Computed values

Task: estimate the rev-vdW-DF2 result for CH3NH adsorbed on Al-terminated D023-ZrAl3(110).
Answer: total net Bader charge summed over the adsorbate atoms -0.90 e, ΔΦ_ads at an area of 1.47 nm² per adsorbate -0.37 eV and upper end of the adsorbate's harmonic vibrational spectrum 3325 cm-1

Q: What does rev-vdW-DF2 give for atomic F adsorbed on Ru(0001) precovered with 3.9 CN per nm² (1.02 nm² cell)?
A: The total net Bader charge summed over the adsorbate atoms is -0.58 e, the adsorption-induced work function change is 0.30 eV and the upper end of the adsorbate's harmonic vibrational spectrum is 495 cm-1.

Task: estimate the rev-vdW-DF2 result for CCCH2CHC(O)O adsorbed on the Ir(100) surface.
Answer: total net Bader charge summed over the adsorbate atoms -1.11 e, ΔΦ_ads at an area of 1.19 nm² per adsorbate -0.58 eV and upper end of the adsorbate's harmonic vibrational spectrum 3053 cm-1

Task: estimate the rev-vdW-DF2 result for Si2Cl6 adsorbed at Co/Si-terminated CoSi(100) with 2.6 nm⁻² of pre-adsorbed Me-amd (1.56 nm² cell, Me-amd: N,N'-dimethylacetamidinate).
Answer: total net Bader charge summed over the adsorbate atoms -0.88 e, adsorption-induced work function change 1.19 eV and upper end of the adsorbate's harmonic vibrational spectrum 534 cm-1

Q: What does rev-vdW-DF2 give for SiH3 adsorbed on the Br-precovered (6.4 nm⁻²), Si-terminated (112) surface of tetragonal WSi2 (simulation cell of 1.24 nm² in the surface plane) (remark: the surface itself rearranges; the layer has a lower arrangement that the search missed)?
A: The total net Bader charge summed over the adsorbate atoms is -0.25 e, the adsorption-induced work function change is -0.10 eV and the upper end of the adsorbate's harmonic vibrational spectrum is 2108 cm-1.

Q: What does r²SCAN+rVV10 give for Cl2 adsorbate on a hydroxylated monoclinic HfO2(001) surface with a bridging OH coverage of 7.6 per nm² (intact molecule, surface coverage 0.95 nm^-2)?
A: The q_ads (Bader, net) is -0.14 e and the ΔE_vac on adsorption is 0.14 eV.

Task: estimate the rev-vdW-DF2 result for SiH3 adsorbed on the Cl-precovered (4.8 nm⁻²), Si-terminated (112) surface of tetragonal MoSi2 (simulation cell of 1.24 nm² in the surface plane) (remark: the surface itself rearranges; the layer rearranges into a higher form than its reference, and a lower one may exist).
Answer: total net Bader charge summed over the adsorbate atoms 0.18 e, adsorption-induced work function change -0.36 eV and upper end of the adsorbate's harmonic vibrational spectrum 2162 cm-1

Task: estimate the rev-vdW-DF2 result for H2O adsorbed on Rh(111) precovered with 3.0 PF3 per nm² (1.01 nm² cell).
Answer: total net Bader charge summed over the adsorbate atoms 0.09 e, adsorption-induced work function change -0.34 eV and upper end of the adsorbate's harmonic vibrational spectrum 3648 cm-1

Task: estimate the rev-vdW-DF2 result for C6H6 adsorbed on the Si-terminated Mo3Si(110) surface precovered with 17.7 Si atoms/nm² (simulation cell of 1.35 nm² in the surface plane) (remark: the search may have missed a lower arrangement of the layer).
Answer: total net Bader charge summed over the adsorbate atoms -0.02 e, adsorption-induced work function change -0.09 eV and upper end of the adsorbate's harmonic vibrational spectrum 3090 cm-1

Q: What does rev-vdW-DF2 give for Al(CH3)2Cl adsorbed on Al-terminated θ-CuAl2(001) precovered with 3.8 (Cp) per nm² (simulation cell of 1.83 nm² in the surface plane) (remark: the surface itself rearranges; an adsorbed state may be short-lived; the search may have missed a lower arrangement of the layer)?
A: The total net Bader charge summed over the adsorbate atoms is -0.03 e, the adsorption-induced work function change is 0.39 eV and the upper end of the adsorbate's harmonic vibrational spectrum is 2996 cm-1.

Q: What does rev-vdW-DF2 give for CH3CH2O adsorbed on Mo(110) precovered with 1.1 PhMe per nm² (1.75 nm² cell)?
A: The total net Bader charge summed over the adsorbate atoms is -0.64 e, the adsorption-induced work function change is -0.26 eV and the upper end of the adsorbate's harmonic vibrational spectrum is 3007 cm-1.

Q: What does r²SCAN+rVV10 give for NH2 on C-type (bixbyite) Y2O3(111) after fluorination to 9.3 F per square nanometre (intact molecule, surface coverage 0.52 nm^-2) (remark: one of several forms of this termination)?
A: The q_ads (Bader, net) is 0.05 e, the ΔE_vac on adsorption is -0.45 eV and the modulus of the adsorbate's Hirshfeld-projected spin magnetic moment is 0.94 μB.

Q: What does r²SCAN+rVV10 give for hexafluorobutadiene adsorbed on bare β-Si3N4(0001) (intact molecule, surface coverage 0.67 nm^-2) (remark: the surface is metastable, as it has a lower form; at best metastable, as a reacted form is lower in r2SCAN+rVV10)?
A: The q_ads (Bader, net) is -0.50 e and the ΔE_vac on adsorption is -0.36 eV.

Task: estimate the r²SCAN+rVV10 result for PH3/H2S-precovered zinc-blende ZnS(110) (one H2S per top Zn, 33% split into SH and H) (intact molecule, surface coverage 0.82 nm^-2).
Answer: q_ads (Bader, net) 0.01 e and ΔE_vac on adsorption -0.16 eV

Task: estimate the r²SCAN+rVV10 result for HBr/GaSb(110), clean surface (intact molecule, surface coverage 0.63 nm^-2) (remark: at best metastable, as a reacted form is lower in r2SCAN+rVV10).
Answer: q_ads (Bader, net) 0.02 e and ΔE_vac on adsorption -0.22 eV

Task: estimate the rev-vdW-DF2 result for CH3 adsorbed on the (110) face of RhAl terminated by both aluminum and rhodium and already bearing 15.8 rhodium adatoms per square nanometer (simulation cell of 1.01 nm² in the surface plane).
Answer: total net Bader charge summed over the adsorbate atoms -0.18 e, adsorption-induced work function change -0.37 eV and upper end of the adsorbate's harmonic vibrational spectrum 2829 cm-1